Cr2Mn (space group C2/m, no. 12) ((010)-plane biaxial strain: +3%) was studied in DFT-PBEsol, where its near-Fermi-level density of states (DOS, window half-width ≈ 0.2 eV) equals 1.339 states/eV per atom, its strain energy equals 31.16 meV/atom and its average of the two in-plane principal stresses (tension taken as positive) equals 14.45 GPa.
La2Bi2In2O (space group I4/mmm, no. 139) was studied in DFT-PBEsol, where its near-Fermi-level density of states (DOS, window half-width ≈ 0.2 eV) equals 0.547 states/eV per atom, its Voigt–Reuss–Hill shear modulus equals 12.68 GPa, its Hill-averaged Young's modulus equals 34.88 GPa, its second-order elastic constant C11 equals 63.34 GPa, its second-order elastic constant C12 equals 35.82 GPa and its second-order elastic constant C13 equals 29.20 GPa.
Within DFT (LDA), Ca2Ga6SiGe (space group Amm2, no. 38) is found to have a near-Fermi-level density of states (DOS, window half-width ≈ 0.2 eV) of 0.238 states/eV per atom.
RuPt2AgCu4 (space group R-3m, no. 166) (+1.5% (11-20) biaxial strain, out-of-plane dimension fixed) was studied in DFT-PBEsol, where its near-Fermi-level density of states (DOS, window half-width ≈ 0.2 eV) equals 0.732 states/eV per atom, its spin polarization near EF equals -27.19 %, its largest atomic spin magnetic moment equals 1.365 μ_B and its average of the two in-plane principal stresses (tension taken as positive) equals 6.200 GPa.
Within r2SCAN+rVV10, CaNiSi2 (space group P63/mmc) (-1% uniaxial strain along [0001]) is found to have a near-Fermi-level density of states (DOS, window half-width ≈ 0.2 eV) of 0.296 states/eV per atom, a strain energy of 0.608 meV/atom and a uniaxial tensile stress (negative in compression) of -1.071 GPa.
CrB-type MoB ([010] axis strained uniaxially by -1.6%) was studied in DFT-HSE06 (remark: doubtful: the k-mesh, or the interpolation on it, may be too coarse), where its near-Fermi-level density of states (DOS, window half-width ≈ 0.2 eV) equals 0.330 states/eV per atom and its mean Fermi speed equals 7.450 10⁵ m/s.
Ni5Sn2 (space group P4/mmm, no. 123) was studied in DFT-r2SCAN, where its near-Fermi-level density of states (DOS, window half-width ≈ 0.2 eV) equals 0.433 states/eV per atom, its Voigt–Reuss–Hill shear modulus equals 54.37 GPa, its Hill-averaged Young's modulus equals 146.2 GPa, its second-order elastic constant C11 equals 191.0 GPa, its second-order elastic constant C12 equals 128.9 GPa and its second-order elastic constant C13 equals 142.7 GPa.
Nb3V3Fe2 (space group Fmmm, no. 69) (Fmmm-type order, 50% pairs of dissimilar atoms) was studied in SCAN+rVV10, where its near-Fermi-level density of states (DOS, window half-width ≈ 0.2 eV) equals 0.629 states/eV per atom.
Within DFT-HSE06, Cu3Mg (space group Pm-3m, no. 221) (at the lattice parameters of Cu3Ag) is found to have a near-Fermi-level density of states (DOS, window half-width ≈ 0.2 eV) of 0.243 states/eV per atom.
NiZr4N5 (space group I4/m, no. 87) was studied in LDA (VWN), where its near-Fermi-level density of states (DOS, window half-width ≈ 0.2 eV) equals 0.510 states/eV per atom, its spin polarization near EF equals -36.15 % and its largest atomic spin magnetic moment equals 0.914 μ_B.
NiIr2Cu3 (space group Pmmm) was studied in PBEsol+SOC, where its near-Fermi-level density of states (DOS, window half-width ≈ 0.2 eV) equals 0.938 states/eV per atom.
Within DFT-r2SCAN, ZnGeTe2 (space group P4/mmm, no. 123) is found to have a near-Fermi-level density of states (DOS, window half-width ≈ 0.2 eV) of 0.259 states/eV per atom and a mean Fermi speed of 5.430 10⁵ m/s.
Within WC, Co2NiCu (space group P4mm, no. 99) is found to have a near-Fermi-level density of states (DOS, window half-width ≈ 0.2 eV) of 0.977 states/eV per atom, a mean Fermi speed of 2.960 10⁵ m/s, a spin polarization near EF of -66.61 % and a largest atomic spin magnetic moment of 1.595 μ_B.
Within r2SCAN+SOC, MgTaAu6 (space group P4/mmm, no. 123) ((100)-plane biaxial strain: +2.4%) is found to have a near-Fermi-level density of states (DOS, window half-width ≈ 0.2 eV) of 0.500 states/eV per atom.
Fe6Co2MnNi (space group P4mm) was studied in rVV10, where its near-Fermi-level density of states (DOS, window half-width ≈ 0.2 eV) equals 1.067 states/eV per atom, its spin polarization near EF equals -23.37 % and its largest atomic spin magnetic moment equals 2.677 μ_B.
ZrPdCuIn (space group F-43m, no. 216) was studied in DFT-PBEsol, where its near-Fermi-level density of states (DOS, window half-width ≈ 0.2 eV) equals 0.382 states/eV per atom and its mean Fermi speed equals 4.750 10⁵ m/s.
Within DFT-r2SCAN, ZnSc2CSn (space group P4/mmm, no. 123) is found to have a near-Fermi-level density of states (DOS, window half-width ≈ 0.2 eV) of 0.153 states/eV per atom.
Within r2SCAN+SOC, AuPb (space group P63/mmc) (on the lattice of AuSn) is found to have a near-Fermi-level density of states (DOS, window half-width ≈ 0.2 eV) of 0.303 states/eV per atom and a mean Fermi speed of 11.46 10⁵ m/s.
NaUO4 (space group R-3m, no. 166) ((0001)-plane biaxial strain: +1.2%) was studied in OFR2, where its near-Fermi-level density of states (DOS, window half-width ≈ 0.2 eV) equals 0.424 states/eV per atom, its strain energy equals 3.465 meV/atom and its average of the two in-plane principal stresses (tension taken as positive) equals 3.567 GPa.
Ag2AuSn4 (space group R-3m, no. 166) (pressurized to 2.5 GPa) was studied in WC, where its near-Fermi-level density of states (DOS, window half-width ≈ 0.2 eV) equals 0.420 states/eV per atom.
VIrCoNi (space group Pmmm, no. 47) was studied in DFT-PBEsol, where its near-Fermi-level density of states (DOS, window half-width ≈ 0.2 eV) equals 0.642 states/eV per atom, its mean Fermi speed equals 2.901 10⁵ m/s, its spin polarization near EF equals -29.52 %, its largest atomic spin magnetic moment equals 0.720 μ_B, its M_orb for the most magnetic atomic species equals 0.048 μ_B and its Voigt–Reuss–Hill shear modulus equals 157.8 GPa.
Within N12, CsRb3Cu2Sn2 (space group Pm) (+1% biaxial strain in the (010) plane, other dimensions held) is found to have a near-Fermi-level density of states (DOS, window half-width ≈ 0.2 eV) of 0.720 states/eV per atom.
In3Ag2Co2Sb3 (space group P3m1, no. 156) was studied in SCAN, where its near-Fermi-level density of states (DOS, window half-width ≈ 0.2 eV) equals 0.501 states/eV per atom.
Within DFT-PBEsol, Zr3GeO (space group Cmcm, no. 63) is found to have a near-Fermi-level density of states (DOS, window half-width ≈ 0.2 eV) of 0.408 states/eV per atom.